Computed values

the lithium silver fluoride Li₄AgF₅ (R-3m) (+3% biaxial (0001) strain at constant perpendicular cell length) was studied in DFT (PBE), where its mean nearest-neighbour distance equals 2.129 angstrom, its minimum first-shell coordination distance d_min of Ag equals 2.526 angstrom and its longest center-to-vertex distance in the Ag coordination polyhedron equals 2.526 angstrom.

K4SrSe2F2 (P4/mmm) (+2.4% uniaxial strain along [001], other dimensions held) was studied in PBE+D3(BJ), where its mean nearest-neighbour distance equals 2.766 angstrom, its minimum first-shell coordination distance d_min of K equals 2.518 angstrom and its longest center-to-vertex distance in the K coordination polyhedron equals 2.518 angstrom.

ordered In₀.₄Ga₀.₆N (R3m) (+4.5% shear deformation between [1-100] and [11-20]) was studied in DFT (r2SCAN), where its mean nearest-neighbour distance equals 1.992 angstrom, its minimum first-shell coordination distance d_min of Ga equals 1.922 angstrom and its longest center-to-vertex distance in the Ga coordination polyhedron equals 2.038 angstrom.

Within rev-vdW-DF2, Ge2InGaTe5 (P3m1) (+2.25% biaxial strain in the (0001) plane, other dimensions held) is found to have a mean nearest-neighbour distance of 2.919 angstrom, a minimum first-shell coordination distance d_min of Ga of 2.796 angstrom and a longest center-to-vertex distance in the Ga coordination polyhedron of 2.796 angstrom.

Within DFT (PBEsol), the sodium indium sulfide Na₅InS₄ (P2₁/m) (+1.5% biaxial (010) strain at constant perpendicular cell length) is found to have a mean nearest-neighbour distance of 2.631 angstrom, a minimum first-shell coordination distance d_min of In of 2.475 angstrom and a longest center-to-vertex distance in the In coordination polyhedron of 2.498 angstrom.

Within DFT (PBEsol), Be (P6₃/mmc) (+1.6% biaxial (0001) strain at constant perpendicular cell length) is found to have a mean nearest-neighbour distance of 2.214 angstrom, a minimum first-shell coordination distance d_min of Be of 2.214 angstrom and a longest center-to-vertex distance in the Be coordination polyhedron of 2.295 angstrom.

Hf2V2Si3Ge (Pm) (+2.4% biaxial strain in the (001) plane, other dimensions held) was studied in DFT (r2SCAN), where its mean nearest-neighbour distance equals 2.542 angstrom, its minimum first-shell coordination distance d_min of V equals 2.537 angstrom and its longest center-to-vertex distance in the V coordination polyhedron equals 2.937 angstrom.

Within DFT (LDA), the Ag-In-Bi compound AgIn₂Bi (Cmmm) (in the AgIn₂Sn lattice) is found to have a mean nearest-neighbour distance of 2.896 angstrom and an average Bi-site bond length (10 nearest neighbors) of 3.213 angstrom.

NaCl-type ZrB (Fm-3m) (in the ZrC lattice) was studied in DFT (PBE), where its mean nearest-neighbour distance equals 2.355 angstrom and its average B-site bond length (6 nearest neighbors) equals 2.355 angstrom.

Within DFT (PBEsol), the niobium titanium molybdenum nitride NbTi₂MoN₄ (P4/mmm) (in the HfTi₂MoN₄ lattice) is found to have a mean nearest-neighbour distance of 2.133 angstrom and an average Nb-site bond length (6 nearest neighbors) of 2.161 angstrom.

ordered InP₀.₅Sb₀.₅ (P3m1) (in the In₂AsSb lattice) was studied in DFT (r2SCAN), where its mean nearest-neighbour distance equals 2.682 angstrom and its average P-site bond length (4 nearest neighbors) equals 2.672 angstrom.

Within PBE+D3(BJ), BiSbSeTe2 (R3m) (+3.6% biaxial strain in the (0001) plane, other dimensions held) is found to have a mean nearest-neighbour distance of 3.062 angstrom, a minimum first-shell coordination distance d_min of Sb of 3.038 angstrom and a longest center-to-vertex distance in the Sb coordination polyhedron of 3.067 angstrom.